H/Si(110) surface, H-covered everywhere but the reaction site, reaction SiCl4(g) → SiCl3* + Cl* (dissociative adsorption) at two bonded surface atoms (bare Si and bare Si), 1.25 nm² cell by r2SCAN+rVV10 (remark: this method missed its lab check on barriers) -> activation barrier (from the adsorbed state) 0.38 eV, transition-state energy (relative to the separated reactants) 0.02 eV, reverse barrier 2.28 eV, overall barrier (largest rise from any state to a later one) 0.38 eV
hydroxylated α-cristobalite SiO₂(101) with 4.9 single silanols per nm², reaction O-H* + SiH3(NSi2H6) → O-SiH3* + disilazane (first ligand exchange), 1.63 nm² cell by ωB97M-V//r2SCAN+rVV10 with a CCSD(T) cluster correction (remark: r2SCAN+rVV10 missed its lab check on barriers) -> activation barrier (from the adsorbed state) 0.86 eV, transition-state energy (relative to the separated reactants) 0.34 eV, reverse barrier (from the adsorbed products) 1.31 eV, overall barrier (largest rise from any state to a later one, desorption included) 0.86 eV
Si-terminated Ge(001)-(2×1), clean apart from the reaction site, with Si as the top atomic layer, reaction H* + H* → H2(g) (recombinative desorption) at the two atoms of one dimer (Si-H and Si-H), 2.56 nm² cell by RPBE//r2SCAN+rVV10 (remark: r2SCAN+rVV10 missed its lab check on barriers) -> activation barrier 2.28 eV, reverse barrier (from the adsorbed products) 0.63 eV
clean W(110) surface, reaction Si(nPr)(OMe)3 → Si(nPr)(OMe)2* + OMe* (Si(nPr)(OMe)3 = trimethoxy(propyl)silane), 1.13 nm² cell by rev-vdW-DF2//r2SCAN+rVV10 (remark: r2SCAN+rVV10 missed its lab check on barriers; the adsorbed molecule has a nearly broken bond) -> activation barrier (from the adsorbed state) 0.12 eV
(0001) surface of β-Si₃N₄ covered by 6.0 NH₂ and 6.0 NH per nm², reaction N-SiH2(NEt2)* + H → N-SiH2* + HNEt2 (ligand's removal by a hydrogen atom; following N-H* + SiH2(NEt2)2 → N-SiH2(NEt2)* + HNEt2; the grafted Si is bonded to one NH of the surface), 1.50 nm² cell by HSE06-D3(BJ)//r2SCAN+rVV10 with a CCSD(T) cluster correction (remark: not checked against measurements; the saddle covers only part of the step) -> activation barrier (from the adsorbed state) 0.54 eV, transition-state energy (relative to the separated reactants) 0.55 eV
amorphous HfO2 with 6.7 OH per nm², reaction O-H* + MoO2Br2 → O-MoO2Br* + HBr, 1.19 nm² cell by r2SCAN+rVV10 (remark: this method missed its lab check on barriers; one patch of a glass that a learned potential made) -> activation barrier (from the adsorbed state) 0.88 eV, transition-state energy (relative to the separated reactants) -1.13 eV